According to r2SCAN+rVV10 shifted to the HSE06 gap, C6H10N8O5 [P-1, No. 2] has a direct absorption onset at α = 1 μm⁻¹ of 4.59 eV, a calculated onset–gap separation (E_onset − E_gap) of 0.08 eV, a direct absorption onset at α = 10 μm⁻¹ of 4.62 eV, an α_dir(589 nm) of 0.00 per μm and a photovoltaic efficiency limit of a 0.5 μm film from direct optical transitions of 0.0 %.
At the r2SCAN+rVV10 level, SnBSe3 [P1, No. 1] shows a volume of 24.7 Å3/atom.
At the DFT (r2SCAN) level, the Ni-Cu compound NiCu [Pmmn, No. 59] shows a largest magnetic moment from the spin density integrated over an atomic sphere of 0.59 Bohr magnetons.
According to DFT (r2SCAN), the Sr-Mg-Au compound Sr8MgAu2 [C2/m, No. 12] (remark: elastically unstable) has a stiffness coefficient c46 of 0.8 GPa.